First-principles data

Compound  Case  Functional  Remark  ΔE for O transfer (film → electrode) [eV]
a shorted capacitor of polar (Pca21) Hf0.5Zr0.5O2 (001) between Zr(0001) electrodes  8 cation planes thick, ordered alloy, hcp Zr strained to fit the film, abrupt single-domain model, polarization counted from cubic fluorite, polarized from bottom to top, with one O moved from the film's outermost layer into the electrode at the bottom interface, one per 79 Å², neutral cell  r²SCAN+rVV10  this method missed its lab check; the electrode is strained by up to 6.6%; an electrode reconstructed  -0.01
ferroelectric o-phase (Pca21) Hf0.5Zr0.5O2 (001) layer between two grounded Pd (110) contacts  8 cation planes thick, ordered alloy, fcc Pd strained to fit the film, abrupt single-domain model, polarization counted from cubic fluorite, polarized from bottom to top, with one O moved from the film's outermost layer into the electrode at the bottom interface, one per 79 Å², neutral cell  r²SCAN+rVV10  this method missed its lab check; an electrode reconstructed; the defect may be spread over several sites; includes a slide or shear of the stack  2.47
a shorted capacitor of polar (Pca21) Hf0.5Zr0.5O2 (001) between Hf-ended HfN(111) electrodes  8 cation planes thick, ordered alloy, rock-salt HfN strained to fit the film, abrupt single-domain model, polarization counted from cubic fluorite, polarized from bottom to top, with one O moved from the film's outermost layer into the electrode at the top interface, one per 79 Å², neutral cell  PBEsol with a finer k-mesh on r²SCAN+rVV10 geometries  the same calculation in r2SCAN+rVV10 missed its lab check; the electrode is strained by up to 5.3%; the film became distorted at an interface  6.44
TiB2/o-Hf0.5Zr0.5O2/TiB2 stack in short circuit ((001)-oriented Pca2_1 film, Ti-terminated (0001) electrodes)  8 cation planes thick, ordered alloy, AlB2-type TiB2 strained to fit the film, abrupt single-domain model, polarization counted from cubic fluorite, polarized from bottom to top, with one O moved from the film's outermost layer into the electrode at the top interface, one per 79 Å², neutral cell  r²SCAN+rVV10  this method missed its lab check; includes a change in the film far from the defect  6.74
a shorted capacitor of polar (Pca21) HfO2 (001) between O-ended RuO2(100) electrodes  8 cation planes thick, rutile RuO2 strained to fit the film, abrupt single-domain model, polarization counted from cubic fluorite, polarized from bottom to top, with one O moved from the film's outermost layer into the electrode at the bottom interface, one per 79 Å², neutral cell  PBEsol on r²SCAN+rVV10 geometries  the same calculation in r2SCAN+rVV10 missed its lab check; an electrode reconstructed  3.74
ferroelectric o-phase (Pca21) Hf0.5Zr0.5O2 (001) layer between two grounded Ru (0001) contacts  8 cation planes thick, ordered alloy, hcp Ru strained to fit the film, abrupt single-domain model, polarization counted from cubic fluorite, polarized from bottom to top, with one O moved from the film's outermost layer into the electrode at the top interface, one per 79 Å², neutral cell  PBEsol on r²SCAN+rVV10 geometries  the same calculation in r2SCAN+rVV10 missed its lab check; the electrode is strained by up to 5.9%  3.38
a shorted capacitor of polar (Pca21) HfO2 (001) between Ru(0001) electrodes  8 cation planes thick, hcp Ru strained to fit the film, abrupt single-domain model, polarization counted from cubic fluorite, polarized from bottom to top, with one O moved from the film's outermost layer into the electrode at the bottom interface, one per 79 Å², neutral cell  RPBE on r²SCAN+rVV10 geometries  the same calculation in r2SCAN+rVV10 missed its lab check; the electrode is strained by up to 6.4%; the moved atom left the layer that it was put in  3.50
shorted HfO2-based FeCAP (Pca21 phase, (001) orientation) with MoSi2(001) electrodes terminated by silicon  8 cation planes thick, tetragonal MoSi2 strained to fit the film, abrupt single-domain model, polarization counted from cubic fluorite, polarized from bottom to top, with one O moved from the film's outermost layer into the electrode at the bottom interface, one per 52 Å², neutral cell  r²SCAN+rVV10  this method missed its lab check  3.91